Calculated properties

[HISS] D024 TiPd3, Sn_Ti center (site 2 of 2), 1/12 substitution: density of states within about 0.4 eV of the Fermi level = 0.222 states/eV per atom